Computed values

The reaction SiCl4(g) → SiCl3* + Cl* (dissociative adsorption; the two halves go to the two atoms of one dimer) at whichever two nearby dimer atoms give the lowest path (bare Si and bare Si) on clean Si(001)-(2×1) (periodic surface cell, 2.36 nm²) was studied in r2SCAN+rVV10 (remark: this method missed its lab check on barriers), where its energy barrier measured from the adsorbed state equals 0.28 eV, its ETS − E(separated reactants) equals -0.13 eV, its barrier for the reverse reaction equals 2.44 eV and its effective energy barrier (largest climb from any state to any later state on the path) equals 0.28 eV.